HSE06 gives Ga on Si's site near the interface of SiO2 on the polar faces of Al0.25Ga0.75N (1.8 Å into the amorphous SiO2 from interface 1, the metal face, (0001), of Al0.25Ga0.75N against SiO2, at a site bonded to 4 O) (remark: one site in one model; this method missed its lab check; includes rebonding) an ET,vert(0→-1) − EV(Al0.25Ga0.75N) of 2.28 eV, a relaxation energy after the vertical transition from charge 0 to -1 of 1.29 eV, an ET,vert(-1→0) − EV(Al0.25Ga0.75N) of 0.09 eV, a relaxation energy after the vertical transition from charge -1 to 0 of 0.90 eV and a ΔQ between the relaxed geometries of charge states 0 and -1 of 5.5 amu^½ Å.